formula, symmetry, system, theory, remark, result
Sb in place of one Si atom 4.5 Å below the Si-terminated IrSi(011) surface, -, axes b < a < c, BEEF-vdW on rescaled rev-vdW-DF2 geometries, "the same calculation in rev-vdW-DF2 missed its lab check on pure metals; a whole plane shifted sideways, so it may depend on the slab's size", formation energy of substitutional Sb at the Si site relative to SbH₃(g) − 3/2 H₂(g) and Si(s) 0.14 eV
a-Si₃N₄ slab terminated by NH₂ (4.3 nm⁻²) and NH (4.3 nm⁻²), -, "reaction N-H* + SiH2(NEt2)2 → N-SiH2(NEt2)* + HNEt2 (SiH2(NEt2)2 = bis(diethylamino)silane), surface cell area 2.33 nm²", ωB97M-V//r2SCAN+rVV10, not checked against measurements; its edge-sharing tetrahedra may be unusually reactive; one patch of a glass that a learned potential made; the slab has a lower form, "ΔEr for forming the adsorbed products from the non-interacting reactants -0.97 eV; ΔE, separated reactants → separated products -0.61 eV; desorption energy of the gaseous by-product 0.36 eV"
gas-phase dissociative electron attachment e⁻ + SiMe2(OSiH3) → SiMe2 + SiH3O⁻, -, -, ωB97M-V//ωB97X-D3(BJ), not checked against measurements, thermochemical onset at 0 K 1.22 eV
amorphous In-Zn-O with In:Zn = 1:3, -, "O atom (neighbours Zn at 1.95 Å (which has 4 O), Zn at 1.99 Å (5 O), Zn at 2.05 Å (4 O), In at 2.31 Å (5 O); H at 2.22 Å; 2.22 Å from the defect) at interstitial H (charge 0; as H on metal; nearest metals Zn at 1.8 Å, Zn at 2.0 Å, In at 2.3 Å, In at 3.0 Å and Zn at 3.1 Å)", HSE06 on r2SCAN geometries, a learned potential made the glass; the structure isn't a minimum in HSE06; this form is never the stable one in HSE06, s-projected atomic spin population (PAW sphere) 0.007 electrons; p-electron spin moment of the atom within its PAW sphere 0.143 electrons
"CH₃C(O)CHC(CH₂)O adsorbate on NiSi₂(111), Si-terminated", -, -, rev-vdW-DF2, -, "shortest O-Si distance (adsorbate O, surface Si) 1.68 angstrom; length of the longest C-C bond within the adsorbed species 1.50 angstrom; maximum C-O bond length within the adsorbate 1.39 angstrom"
Cu on Pd's site in amorphous Pd80Si20, -, mean over sites, RPBE on r2SCAN geometries, not checked against measurements; a learned potential made the glass; some hops differ from the host atom's; sites were chosen for an easy hop of the host's atom, impurity–vacancy binding energy with a neighboring V_Pd (positive values mean attraction) -0.07 eV
gaseous Al(NEt2)2, -, name: bis(diethylamido)aluminium, ωB97M-V//ωB97X-D3(BJ), -, "cation relaxation energy (E_relaxed − E_neutral geometry) -1.34 eV; ΔE_relax (anion, neutral geometry → anion geometry) -0.52 eV"
wurtzite AlN with 8.33% Zn and 8.33% Si on the cation sublattice, -, "(0001) growth plane, +1% biaxial strain, disorder represented by a single quasi-random Al₄₀Zn₄Si₄N₄₈ supercell", PBEsol, not checked against measurements, "κ⊥ (static, perpendicular to c, fixed strain) 8.86; static dielectric constant parallel to c at constant strain, ε∥^S 10.46"
"HF/m-HfO₂(-111) at a coverage of 6.9 HF per nm², starting from the clean surface", -, 1.31 nm² supercell, r2SCAN+rVV10, "a rebuilt layer, which a real surface needn't reach; from a provisional projection", "F-Hf ICOHP (avg.), added F attached to 1 Hf -6.10 eV; mean F-Hf bond order (ICOBI) for added F bonded to 1 Hf 0.69"
gas-phase dissociative electron attachment e⁻ + InEt2Cl → InEtCl + C2H5⁻, -, -, CCSD(T)//ωB97X-D3(BJ), not checked against measurements, thermochemical onset at 0 K 2.65 eV
TiSi, "Pnma, No. 62", "[001](010) slip, 1.82 Å separation of the atomic planes across the slip cut, lattice constants a > c > b", LDA on r2SCAN geometries, not checked against measurements, unstable stacking fault energy γ_usf with relaxation only normal to the slip plane 2346 mJ/m²
otherwise H-terminated Si(110), -, "band of the antisymmetric deformation of SiH3 bonded to Ge (4 modes per cell) at the reacting site after the step Si2H6(g) → SiH3* + SiH3* (at two bonded surface atoms (bare Ge and bare Ge)), 1.3 nm² surface cell", rev-vdW-DF2, not checked against measurements; the product may have lower forms, "infrared intensity I⊥ (per cell, field perpendicular to the surface plane) 4.3 km/mol"
gaseous Fe(CO)4(NH3)⁺, -, "doublet, cation of: amminetetracarbonyliron", ωB97X-D3(BJ), -, Hirshfeld charge on Fe 0.07 e; minimum Hirshfeld charge on a single CO ligand 0.13 e; highest q_Hirshfeld among the carbonyl ligands 0.16 e; q_Hirshfeld(NH3) 0.35 e; spin population (Hirshfeld) of the iron atom 0.91; minimum stockholder (Hirshfeld) spin population summed over C and O of one carbonyl ligand 0.01
reaction AlH3(N(CH3)3)* → AlH2(N(CH3)3)* + H* on Al/Ni-terminated NiAl(110) precovered with 8.5 CO per nm², -, supercell area of 0.94 nm², harmonic transition-state theory on RPBE//rev-vdW-DF2, "the saddle has no imaginary mode on a rigid slab; the layer rearranges into a higher form than its reference, and a lower one may exist; may be too fast, as any rise to the separated fragments isn't counted; the reactant is unbound in this method, so this means little", log10 of the forward rate constant in s⁻¹ at 200 °C 8.3; log10 of the forward rate constant in s⁻¹ at 300 °C 8.9; log10 of the forward rate constant in s⁻¹ at 400 °C 9.4
"a 4-atom Ag cluster on TiN(111), with a full layer of NH in the places of the next N", -, lowest heaped or upright form, r2SCAN+rVV10, an idealized termination, minimum intra-cluster Ag-Ag bond length 2.59 angstrom; closest contact with a surface H atom 2.29 angstrom; overall charge state of the cluster from Bader charge analysis -0.02 e; Hirshfeld net spin population N↑ − N↓ of the cluster 0.0 μB; energy to detach the cluster from the support with its shape held frozen (positive if bound) 1.88 eV
Langmuir–Hinshelwood reaction between Al(CH₃CH(CH₂)CH₃)3* and TiI₄* giving Al(CH₃CH(CH₂)CH₃)3I* and TiI₃* on an Al-terminated γ-TiAl(110) slab, -, -, optB88-vdW//rev-vdW-DF2, "this method puts whole depositions too far uphill; an adsorbed state has a lower form, perhaps behind a barrier", ΔE_rxn (species adsorbed separately) -1.47 eV